Calculated properties

- interstitial oxygen near the SiO2-on-Si0.75Ge0.25(001) interface, Si0.75Ge0.25 strained to Si, d = 1.8 Å from interface 1 into Si0.75Ge0.25, q = 0: 2 Si neighbours, q = -2: 2 Si neighbours: r²SCAN (remark: one site in one model; its rebonding leaves an atom further out short of a bond; the defect moves or rebonds away from this site; its depth differs with its charge; the same calculation in HSE06 missed its lab check) effective correlation energy U (charge -1) -2.57 eV
- ScAl [Pm-3m], Cu migration by the vacancy mechanism, on Al's site, paired with a vacancy of Al: RPBE on r2SCAN geometries (remark: not checked against measurements) solute-vacancy binding energy (positive if they attract) -0.06 eV
- baddeleyite-type hafnium oxide, Lu–In defect pair (LuHf–InHf), total spin moment of 0 μB in the 0 charge state and 1 μB in the -1 charge state: DD-r2SCAN (remark: one charge is never the lowest (negative U); such values missed their lab check) vertical emission energy if radiative (electron capture at charge 0) 0.34 eV
- the aqueous conversion of [WO2(H2SiO4)(H3SiO4)(OH)(H2O)]²⁻ (octahedral, singlet, ligand bound by 2 O, protonated at O ×5) to [WO2(H2SiO4)(H3SiO4)(OH)]²⁻ (octahedral, singlet, ligand bound by 3 O, protonated at O ×5), balanced by liquid water; ligand, in any protonation state: silicate: ωB97M-V/SMD//B3LYP-D4 with 12 explicit outer waters and a learned potential's vibrations (remark: not checked against measurements; unsure by about 10 kJ/mol) standard Gibbs energy change at 25 °C 14.0 kJ/mol
- gas-phase formation of AlBrF2 and HF from AlF3 and HBr by protonolysis: transition-state theory with Eckart tunneling on PBE0-D3(BJ)//ωB97X-D3(BJ) (remark: the same calculation in ωB97M-V missed its lab check on rates; overstated, as the saddle lies below the reactants) log10 of the rate constant in cm³ molecule⁻¹ s⁻¹ (100 °C, high-pressure limit) -11.6, log10 of the rate constant in cm³ molecule⁻¹ s⁻¹ (200 °C, high-pressure limit) -11.0, log10 of the rate constant in cm³ molecule⁻¹ s⁻¹ (300 °C, high-pressure limit) -10.7, log10 of the rate constant in cm³ molecule⁻¹ s⁻¹ (400 °C, high-pressure limit) -10.7
- bare Pt(111) substrate, ordered monolayer of the phosphonic acid C11H25O4P (R-PO(OH)2 → RPO3H* + ½ H2, R = 11-hydroxyundecyl): optB88-vdW on rev-vdW-DF2 geometries (remark: not checked against measurements; a small difference, which magnifies errors) reaction energy per added molecule (on going from 3.75 to 4.28 per nm², negative if favourable) -2.0 eV
- fragmentation of surface-bound Ni(CO)2 into Ni(CO) and CO adsorbates on Si-terminated NiSi2(111) after preadsorption of 15.6 × 10¹⁴ Ni atoms/cm², 1.15 nm² surface supercell: harmonic transition-state theory on rev-vdW-DF2 (remark: this method missed its lab check on clean surfaces' barriers) log10 of the forward rate constant in s⁻¹ (200 °C) 5.5, log10 of the forward rate constant in s⁻¹ (300 °C) 6.7, log10 of the forward rate constant in s⁻¹ (400 °C) 7.6, log10 of the backward rate constant in s⁻¹ (300 °C, per site at unit coverages) 8.2
- thermal ALD of Co on the Co(0001) surface from alternating pulses of Co(CH2CHCH2)(CO)3 and 1,3-cyclohexadiene (CHD), doses: 10 Pa for 2 s then 100 Pa for 10 s, with 5 s purges, chd: 1,3-cyclohexadiene: a mean-field microkinetic model on optB88-vdW//rev-vdW-DF2 (worse than guessing on published processes) (remark: this model missed its lab check; the model has no sink for the precursor's carbon, so any that stays limits growth; saturation is unsure, as dense layers rebuild the surface; self-limited growth, with solid C favoured) net Co growth per cycle (200 °C) 1.8 atoms/nm²